First-principles data

## Cs2AgVTe4 in Fddd
DD-r2SCANH with spin-orbit coupling results
DD-r2SCANH minimum direct gap minus fundamental gap: 0.26 eV

## Ti4NiCd4 in I4/mmm
r2SCAN results
bulk elastic modulus: 93 GPa